DFT (PBEsol) gives PdPtGe [Pm] an atomic volume of 15.0 Å^3/atom.

PET-OMat-S (machine-learned potential) predicts that CoNiSi4 [P4/mmm] has an atomic volume of 12.9 Å^3/atom.